Computed values

compound  space group  system  theory  remark  result
(0 1 0)-oriented ordered W0.75Mo0.25 surface  Cmmm, no. 65  slab thickness = 9.0 Å  DFT (r2SCAN)  -  work function 4.82 eV
ScInO3  P63/mmc, no. 194  neutral Sc interstitial (Sc_i), 30 atoms per supercell  DFT (PBE)  doubtful  net spin moment of the cell 0.450 μB; largest spin moment on one atom 0.046 μB